{"formula": "bare W(110)", "case": "reaction HfCp2Cl2 → Hf(C5H5)2Cl* + Cl* (HfCp2Cl2 = dichlorobis(cyclopentadienyl)hafnium) at a full inhibitor layer of (dimethylamino)trimethylsilane (bound by SiMe3(NMe2) → SiC5H14N* + ½ H2; 2.0 per nm²), less one molecule per cell,, 1.48 nm² cell, gas at 10 Pa", "xc": "transition-state theory on optB88-vdW//r²SCAN+rVV10", "remark": "not checked against measurements; the product can fall back, so it assumes a further step that takes 1 s; with estimated vibrations", "log10(r_net / s⁻¹) per site at 150 °C, competing reactions neglected": 4.1, "log10(r_net / s⁻¹) per site at 250 °C, competing reactions neglected": 2.2, "log10(r_net / s⁻¹) per site at 350 °C, competing reactions neglected": -0.5}
{"formula": "otherwise H-covered Si(110)", "case": "band of the Si-Si stretch of SiH3 bonded to Si (mixed with the motion of the slab's own bonds; Si-Si stretch of SiH2 bonded to two Si; one mode per cell) at the reacting site before the step Si2H5* → SiH* + SiH4(g) (at two bonded surface atoms (Si-Si2H5 and Si-H)), 1.3 nm² cell", "xc": "PBEsol", "remark": "not checked against measurements; less sure, as it couples to atoms that were held; rough, from few k-points", "integrated IR absorption intensity per cell, summed over both in-plane polarisations [km/mol]": 7.0}
{"formula": "amorphous SiO2 surface with 4.1 F atoms per nm²", "case": "reaction Ru(tmm)(CO)3 → Ru(tmm)(CO)2* + CO (Ru(tmm)(CO)3 = tricarbonyl(trimethylenemethane)ruthenium), surface cell area 1.45 nm², p = 10 Pa", "xc": "transition-state theory on HSE06-D3(BJ)//r²SCAN+rVV10", "remark": "r2SCAN+rVV10 missed its lab check on sticking probabilities; a lower path may exist; one patch of a glass that a learned potential made; the slab has a lower form", "log10(r_net / s⁻¹) per site at 150 °C, competing reactions neglected": -16.8, "log10(r_net / s⁻¹) per site at 250 °C, competing reactions neglected": -13.5, "log10(r_net / s⁻¹) per site at 350 °C, competing reactions neglected": -11.3, "log10(r_net / s⁻¹) per site at 450 °C, competing reactions neglected": -9.6}
{"formula": "SiICH2CHCH2(ads) → CH2CHCH2(ads) + SiI(ads) on CoSi2(111) with Si termination", "xc": "rev-vdW-DF2", "C-Si bond length in the transition state (breaking bond) [Å]": 2.51, "transition-state imaginary-mode wavenumber with immobile slab atoms, sign dropped [cm⁻¹]": 176, "Q_ads^TS (Bader, net) [e]": -1.02, "zero-point energy correction to the forward activation energy [eV]": -0.05}
{"formula": "the reaction Ir(CH2CHCH2)(CO)3(g) + 1/2 H2(g) → Ir(s) + CH3CHCH2(g) + 3 CO(g)", "xc": "RPBE//rev-vdW-DF2", "remark": "this method missed its lab check, putting depositions too far uphill", "reaction energy (electronic) [eV]": 1.27, "reaction Gibbs energy at 200 °C with all gaseous species at partial pressures of 1 bar [eV]": -0.59, "reaction Gibbs energy at 300 °C with all gaseous species at partial pressures of 1 bar [eV]": -0.96, "reaction Gibbs energy at 400 °C with all gaseous species at partial pressures of 1 bar [eV]": -1.32}
{"formula": "anatase cell of 8 TiO2 units in which scandium replaces 2 of the titanium atoms and fluorine replaces 2 of the oxygen atoms", "case": "space group C2/m, lowest-energy configuration sampled, fully relaxed at zero pressure, a ≤ b in the parent anatase frame", "xc": "PBEsol", "remark": "the same calculation in r2SCAN+rVV10 missed its lab check", "soft-mode frequency ωs in the a direction [cm⁻¹]": 76, "soft-mode frequency ωs in the b direction [cm⁻¹]": 142, "soft TO mode frequency for E ∥ c [cm⁻¹]": 141, "soft-mode dielectric strength normalised to the sum over all polar phonons (E ∥ a)": 0.12, "soft-mode share of the b-axis lattice permittivity": 0.27, "soft-mode fraction of the ionic dielectric constant along c": 0.11}
{"formula": "first intermediate in the aqueous cleavage of the Ti-N bond of Ti(OH)3-NHTi(OH)3 (a cluster model of the oxidised surface of a nitride of Ti) by HO2⁻ (keeping its O-O bond)", "case": "3 further explicit waters, etchant at 1 mol/L, a path on which the metal first binds the new group; at this point: with the bond whole and a new group other than water on the metal", "xc": "ωB97M-V/SMD//B3LYP-D4", "Ti-N WBO (bond to leaving group)": 0.44, "intrinsic atomic orbital partial charge on the central titanium atom [e]": 1.37, "charge of the departing N atom in the intrinsic atomic orbital basis [e]": -0.97}
{"formula": "gaseous Mo(CH3NCH2)(N(CH3)2)3", "xc": "ωB97M-V//ωB97X-D3(BJ)", "2S+1 (ground state)": 2}